DFT results

Formula & Symmetry & Theory & Remark & net magnetization [μ_B/atom] \\
\hline
Ru2WO7 & P21 & r2SCAN+rVV10 & - & 0.00 \\
K2Ba2GaGe2 & Cmcm & DFT (r2SCAN) & - & 0.00 \\
PbCu2Se2 & Pnma & r2SCAN+rVV10 & - & 0.00 \\
GaTi2TaO8 & P2/m & r2SCANh & - & 0.00 \\
CuI & P42/m & DFT (r2SCAN) & - & 0.00 \\
YTa3N6 & P212121 & DFT (r2SCAN) & - & 0.00 \\
K4Ag6BaF24 & I4 & DFT (r2SCAN) & - & 0.00 \\
HfTi2O6 & C2/c & DFT (r2SCAN) & - & 0.00 \\
TbSn3Bi5 & Pm & r2SCAN+rVV10 & 4f moments left out & 0.00 \\
Ni2In-type barium hydride & - & DFT (r2SCAN) & - & 0.00 \\
Ru3Pt3Ga & P1 & DFT (r2SCAN) & - & 0.00 \\
HfSe2S & P21/m & r2SCAN+rVV10 & - & 0.00 \\